{"compound": "splitting of surface-bound N2H4 into surface-bound NH2NH and H on the rhodium (111) surface already carrying 1.3 cyclopentadienyl ligands per square nanometer", "system": "periodic surface cell of 1.57 square nanometres", "method": "harmonic transition-state theory on RPBE//rev-vdW-DF2", "remark": "any barrier to entering the layer is left out", "log10(reaction probability per collision from the gas) at 300 °C, site blocking by the layer ignored": -7.2}
{"compound": "reaction Ru(PhEt)(chd)* → Ru(chd)* + PhEt* on Ru(10-15) precovered with 11.8 H per nm²", "system": "1.69 nm² cell, PhEt: ethylbenzene, chd: 1,3-cyclohexadiene", "method": "harmonic transition-state theory on r2SCAN+rVV10//rev-vdW-DF2", "remark": "the same calculation in rev-vdW-DF2 missed its lab check on clean surfaces' barriers; the barrier may be too high, as the path starts above the reactants' lowest state; any barrier to entering the layer is left out; may be too fast, as any rise to the separated fragments isn't counted", "log10(reaction probability per collision from the gas) at 300 °C, site blocking by the layer ignored": 0.0}
{"compound": "reaction Ir(MeCp)(cod)* → Ir(MeCp)* + cod* on Ir(211) precovered with 1.1 (MeCp) per nm²", "system": "1.82 nm² cell, cod: 1,5-cyclooctadiene", "method": "harmonic transition-state theory on rev-vdW-DF2", "remark": "this method missed its lab check on clean surfaces' barriers; DFT didn't follow the whole path; may be too fast, as any rise to the separated fragments isn't counted", "log10(reaction probability per collision from the gas) at 300 °C, site blocking by the layer ignored": 0.0}
{"compound": "CH3CH2OH* → CH2CH2OH* + H* step on Mo(110) with a PhCH3 precoverage of 1.1 nm⁻²", "system": "periodic surface cell of 1.75 square nanometres", "method": "harmonic transition-state theory on optB88-vdW//rev-vdW-DF2", "remark": "the same calculation in rev-vdW-DF2 missed its lab check on clean surfaces' barriers; any barrier to entering the layer is left out", "log10(reaction probability per collision from the gas) at 300 °C, site blocking by the layer ignored": -2.8}